Simulation summary

| compound | space group | system | method | remark | result |
|---|---|---|---|---|---|
| corundum alumina | R-3c | vacancy-mediated F diffusion on the O sublattice, q = +3 | DFT-r2SCAN | The guest and the vacancy have formal charges of one sign, so they may repel, and be kept together only by the definition | ΔEm for 3D migration 1.55 eV; highest TS energy among impurity hops 1.55 eV |
| SrIn3 | P63/mmc | vacancy-mediated In self-diffusion, path: the easiest | r2SCAN on a learned potential's paths | - | E_mig 0.33 eV |
| WSe2 | - | C migration by the interstitial mechanism, bulk 2H, charge 0 | RPA+ on HSE06's orbitals | The program warned of gap_may_close; this method missed its lab check | hopping barrier within the (0 0 1) plane 1.75 eV |
| Ba2Nb2TeO10 | Pbca | Ba migration by the vacancy mechanism, charge: 2, path: the easiest | r2SCAN on a learned potential's paths | - | E_mig 1.50 eV |
| LaRuSi2 | P21/m | vacancy-mediated Si self-diffusion, path: the easiest | r2SCAN on a learned potential's paths | - | E_mig 1.78 eV |
| gallium nitride | - | Ge interstitial migration, q = +2 | RPA+ on r2SCAN's orbitals | this method missed its lab check | hopping barrier within the (0 0 1) plane 0.79 eV |
| Mg3BN3 | P63/mmc | Mg migration by the vacancy mechanism, charge: 2, path: the easiest | r2SCAN on a learned potential's paths | - | E_mig 1.05 eV |
| diamond-cubic carbon | - | vanadium interstitial migration, q = +1 | CCSD(T) embedded in RPA+ | - | ΔEm for three-dimensional migration 3.22 eV |